Calculated properties

Formula, Space group, Case, Method, "Distance from Sc to its nearest atom (at the core, charge 0) [Å]", "Löwdin charge of Sc (at the core, charge 0) [e]", Distance of its best site from the core's centre (charge 0) [Å], Excess Voronoi volume of its best site in the clean core (charge 0) [%]
AlN (aluminium nitride), "P6₃mc, #186", "Sc_Al at an (a+c)-type threading mixed dislocation, 1/3⟨11-23⟩ dislocation on (1-100), line parallel to [0001], energetically preferred core among those found, defect–defect distance along the line 10.0 Å", DFT (r2SCAN), 2.10, 1.26, 3.8, 15.1